DFT results

Formula; Space group; Functional; Formation enthalpy [eV atom⁻¹]
Al₃Ga₂V₁₁; Cmm2, no. 35; PBE; -0.17
LaMoO₃; Pnma, no. 62; r²SCAN+U; -2.96
RbCaSb; P4/nmm; r2SCAN; -1.00
Cd₃I₃P; Pm, no. 6; r²SCAN+rVV10; -0.50
C₆Zr; Im3̄m, no. 229; PBE; 1.47
AsCo₂FO₄; I4₁/amd, no. 141; r2SCAN; -1.49
LiO₆OsW; P4₂nm, no. 102; r²SCAN+rVV10; -1.87
GaMn₃Pt₄; P4/mmm, no. 123; PBE; -0.48